| formula | space group | case | theory | remark | result |
|---|---|---|---|---|---|
| gaseous Rh(OH)3 | - | name: trihydroxorhodium | binary-encounter-Bethe (BEB) theory on G0W0 levels//ωB97X-D3(BJ) | not checked against measurements | ⟨σ_ion v⟩ for Maxwellian electrons at kT_e = 2 eV 3.4e-16 m³/s; ⟨σ_ion v⟩ for Maxwellian electrons at kT_e = 3 eV 2.6e-15 m³/s; ⟨σ_ion v⟩ for Maxwellian electrons at kT_e = 5 eV 1.6e-14 m³/s; ⟨σ_ion v⟩ for Maxwellian electrons at kT_e = 10 eV 8.2e-14 m³/s |
| amorphous In-Zn oxide (In:Zn = 1:2) | - | O atom (of a hydroxyl; neighbours Zn at 2.04 Å (which has 4 O), In at 2.17 Å (6 O), In at 2.24 Å (5 O); H at 0.979 Å; 0.98 Å from the defect) at interstitial H (charge +1; as a hydroxyl; nearest metals Zn at 2.5 Å, In at 2.5 Å, In at 2.7 Å, In at 2.7 Å and In at 2.8 Å), 1 eV broadening, energy scale calibrated to ZnO's measured peak | LAK with a full core hole on r²SCAN geometries | such values missed their lab check; a learned potential made the glass | O K-edge absorption onset at a cross section of 0.25 Mb 533.94 eV; intensity-weighted mean energy of the O K-edge absorption (528–548 eV) 539.54 eV; E_peak (O K-edge XAS, peak 1 of 2) 536.3 eV; energy of the 2nd of 2 peaks in the O K-edge XANES 538.8 eV |
| ZrO2 in the tetragonal P42/nmc structure with Al replacing 3.12% of the cations and Cl replacing 1.56% of the anions | - | σ = 0, single SQS configuration, Zr31AlO63Cl | DFT-r2SCAN | the same calculation in r2SCAN+rVV10 missed its lab check | mean strain-clamped static permittivity, electronic plus ionic 56.1; lowest principal low-frequency permittivity at constant strain, electronic plus ionic 18.2; middle principal static relative permittivity at fixed strain 73.6; ε_max^S (static, largest principal value) 76.4 |
| substitutional Si on the C site near the SiO2/4H-SiC(1-100) interface | - | on the 4H-SiC side, 1.0 Å from interface 2, site with 4 Si nearest neighbors | DFT-HSE06 | one site in one model; shallow levels aren't counted | stable charge state at the VBM of 4H-SiC 1 e; q(EF = EC), 4H-SiC 0.00 e |
| Sc at the Σ17 (410)[001] symmetric tilt grain boundary in fcc Cu | - | one solute atom per 0.79 nm² | RPBE | the same calculation in r2SCAN missed its lab check | segregation energy at the most stable site, relative to a substitutional site in bulk Cu (negative = favorable segregation) -1.27 eV |
| three-coordinated Si defect (2 × Si, 1 × O neighbors) near the interface of Si(001) with Al2O3 | - | 0.6 Å into the Si from interface 2, the lower (001) face of Si against Al2O3, total charge 0, reaction: Si• + HF → Si-F + H | DFT-HSE06 | one path at one site in one model; the released atom ends up bonded, not free; an end point may not be fully relaxed; more than one step, with one saddle converged; not checked against measurements | ΔETS vs. DB⁰ + HF(g) 1.06 eV |
| ordered Hf0.5Zr0.5O2 | No. 7 | O_i–Ta_Hf, ordered phase of the alloy, minimum-energy defect configuration at each q | DFT-HSE06 | it may have changed its form; not checked against measurements | strain-induced shift in formation energy under -2% in-plane biaxial strain on (001), q = -1, EF = E_VBM -291 meV |
| initially adsorbate-free Si(111)-(2×2) with adatoms and rest atoms, bearing 0.7 adsorbed HCl per nm² | - | cell area 1.53 nm² | rev-vdW-DF2//r²SCAN+rVV10 | a rebuilt layer, which a real surface needn't reach; r2SCAN+rVV10 missed its lab check on level shifts | vacuum level shift relative to the unmodified surface, referenced to the electrostatic potential deep in the slab 0.07 eV |
| nitrogen-doped polar orthorhombic Hf0.5Zr0.5O2 (space group Pca2_1), N on 3.12% of anion sites, compensating V_O on 1.56% of O sites | - | (111) film, εxx = εyy = 0%, single SQS cell (Hf16Zr16O61N2) | r²SCAN+rVV10 | - | average volume per cation 33.66 Å³; average polar anion displacement relative to the fluorite structure 0.273 Å; half the trace of the in-plane stress tensor (tensile positive) 0.5 GPa |
| the reaction Al(C2H5)3* → Al(C2H5)2* + C2H5* on Al/Rh-terminated RhAl(110) precovered with 4.0 C2H5 per nm² | - | 1.01 nm² cell | rev-vdW-DF2 | this method missed its lab check on clean surfaces' barriers; the barrier may be too high, as the path starts above the reactants' lowest state; the layer rearranges into a higher form than its reference, and a lower one may exist; the saddle is mainly another motion than the bond's breaking | ETS − E(gas-phase reactant) -0.39 eV; change in apparent activation energy relative to the clean surface, both measured from the gas phase 1.11 eV |
| O on As's site near the interface of Al2O3 on As-terminated In0.5Ga0.5As(001) | - | 4.4 Å into the In0.5Ga0.5As from interface 1, the upper As-terminated (001) face of In0.5Ga0.5As against Al2O3, at a site bonded to 2 Ga + 2 In | TASK | one site in one model; a metastable level in HSE06; the same calculation in HSE06 missed its lab check | defect transition level (+1/0) above EV of In0.5Ga0.5As 0.65 eV |
| single rhodium adatom at the B-type step edge, with its triangular microfacet, on iridium (111) | - | - | transition-state theory on PBEsol with r²SCAN+rVV10's prefactor | the same calculation in r2SCAN+rVV10 missed its lab check on barriers | terrace hopping rate per path at 25 °C 1.2e+08 s⁻¹; terrace hopping rate per path at 100 °C 8.6e+08 s⁻¹; terrace hopping rate per path at 250 °C 8e+09 s⁻¹; terrace hopping rate per path at 400 °C 2.8e+10 s⁻¹ |
| the gas-phase reaction [BMe2(OAc)]2 → 2 BMe2(OAc) | - | - | a collision-limit estimate on CCSD(T)//PBE0-D3(BJ) | not checked against measurements; at the collision or kT/h limit | upper bound on log10(k∞/s⁻¹) at 200 °C 13.0 |
| α-quartz silica | - | V_O–Al_Si, spin magnetic moments of 1 and 0 μB in charge states 0 and -1, respectively | HISS | one charge is never the lowest (negative U); from an extrapolated curve; such barriers missed their lab check, and real ones can be far lower | hole capture barrier Eb (classical, CCD, initial charge state q = -1) 1.46 eV |
| rhenium solute at the Σ5 (210)[001] coincidence-site-lattice symmetric tilt boundary in bcc tungsten | - | site of lowest segregation energy, one solute atom per 0.90 nm² | DFT-r2SCAN | - | distance between the rhenium solute and its closest tungsten neighbor 2.50 Å; Bader charge of solute Re -0.73 e; rhenium solute atomic volume from Voronoi analysis 15.8 Å³ |
| hydroxylated wurtzite ZnO(0001) (5.6 bridging OH/nm²) | - | surface Zn atom (bonded to 3 O, and to O of the adsorbate; 1.3 Å below the adsorbate-free surface's top heavy atom) beside intact adsorbed H2O, adsorbate coverage of 0.92 per nm² | HSE06 ΔSCF on r²SCAN+rVV10 geometries | the slab has an unscreened polarization field; the slab's own field lowers the top's lines by roughly 0.2 eV against the substrate's; its calibration, in a metal, may not carry over; a bond of the surface opens | Zn 2p3/2 binding energy (referenced to the vacuum level of the adsorbate-free surface, calibrated to one measured line) 1024.50 eV |
| hydrogen atom adsorbed on the Si termination of ZrSi2(021) | - | b > a > c, H at 1.6 atoms nm⁻², global-minimum site | RPBE on rescaled rev-vdW-DF2 geometries | the same calculation in rev-vdW-DF2 missed its lab check on pure metals | Ead of H with μ_H = ½ E(H2) (gas-phase molecule, Ead < 0 exothermic) -0.37 eV |
| gaseous Se(tBu)Cl | - | name: (tert-butyl)chloroselenium | binary-encounter-Bethe (BEB) theory on G0W0 levels//ωB97X-D3(BJ) | not checked against measurements | 10 eV total electron ionisation (EI) cross-section 0.345 Å²; 12 eV total electron ionisation (EI) cross-section 1.02 Å²; 15 eV total electron ionisation (EI) cross-section 3.26 Å²; 20 eV total electron ionisation (EI) cross-section 7.83 Å²; 30 eV total electron ionisation (EI) cross-section 14.1 Å²; 50 eV total electron ionisation (EI) cross-section 18.9 Å² |
| a shorted capacitor of tetragonal (P4mm) KNbO3 (001) between Ir(001) electrodes | - | 16 cation planes thick, ending in NbO2 below and KO above, fcc Ir strained to fit the film, abrupt single-domain model, polarized toward the top interface, planes counted from the interface that the polarization points away from | r²SCAN+rVV10 | not checked against measurements | electronic density of states D(EF) in cation layer 13 0.0041 per eV per cation; electronic density of states D(EF) in cation layer 14 0.00031 per eV per cation; electronic density of states D(EF) in cation layer 15 0.064 per eV per cation; electronic density of states D(EF) in cation layer 16 0.049 per eV per cation |
| silicon-rich amorphous SiN:H containing 13 at.% hydrogen (modeled as Si52N56H16) | - | reaction Si-N + HCl → Si-Cl + H-N of one molecule with one Si-N bond, at one 1.76 Å bond picked for a low product, with the attacked Si bonded to 1 H, 2 N and 1 Si, and the leaving N to 3 Si at angles of 119° and 125° to the bond | r²SCAN+rVV10 | the glass is a bond-switching model; the highest of 2 saddles; leaves out any barrier to the bond's final parting; a higher saddle may lie on the way | zero-point energy correction to the transition-state energy relative to the free gas and the empty glass 0.15 eV |
| clean (001) face of TiSi2 in the C54 structure | - | N atom (bonded to 2 C and Ta; N-C 1.45 Å, N-Ta 1.98 Å) of intact adsorbed Ta(NMe2)5, adsorbate coverage of 0.64 per nm² | r²SCAN on r²SCAN+rVV10 geometries | the thin slab distorts; the surface is metastable, as it has a lower form; at best metastable, as a reacted form is lower; the hole is probably overscreened in this small cell; a charge-transfer final state, so the main line may lie higher | N Bader charge (core-hole state, incl. hole charge) -1.18 e; extra electrons in the adsorbate's Bader volumes with the core hole relative to the ground state (overestimate of charge transfer) 0.51 |
| free-standing α-Al2O3(0001) thin film (corundum, R-3c, 7 cation layers) | - | Miller indices for a 4.8 × 4.8 × 13.0 Å cell, 2×2 supercell, unpassivated, 2 Mg_Al + 1 V_O per 78 Å² cell, dopants in the central layers | PBEsol on r²SCAN+rVV10 geometries | not checked against measurements | solution energy (taking up rock-salt MgO and giving off corundum) 1.547 eV per Mg; absolute difference in vacuum-level step between the doped and undoped films 0.00 eV |
| amorphous In-Ga-Zn-O (In:Ga:Zn = 3:1:2) | - | Zn atom (bonded to 4 O and 1 H; to 4 O without the defect; 1.84 Å from the defect) at an O vacancy holding one H (charge -1; as H on metal; the missing O was bonded to 1 In and 2 Zn; nearest metals Zn at 1.8 Å, Zn at 2.0 Å, In at 2.1 Å, In at 3.3 Å and Ga at 3.4 Å) | DFT-r2SCAN | not checked against measurements; a learned potential made the glass; it may ionize in a larger cell; metals trap two of the electrons, and in HSE06 such forms are almost never as stable as charge +1; without the cell's charged background, about 0.2 eV higher per unit of positive charge; with the core hole its sign may differ | initial-state ΔBE(Zn 1s) vs. the Zn mean in the defect-free film 0.20 eV; initial-state contribution to the Zn 1s binding energy shift, referenced to the same atom with no defect present 0.58 eV |
| zircon-type ZrSiO4 | - | V_Zr–P_Si, charge 0, spin 1/2, about C1 symmetry, nucleus: Si with 4 O at 1.63 Å, 3.46 Å from the atom with the most spin | r²SCAN on HSE06 geometries | this charge is never the stable one; the isotropic part lacks core polarization | isotropic hyperfine constant a(²⁹Si) 1.58 MHz; ²⁹Si anisotropic HFCC A_aniso (A∥ = A_iso + 2A_aniso) -0.37 MHz |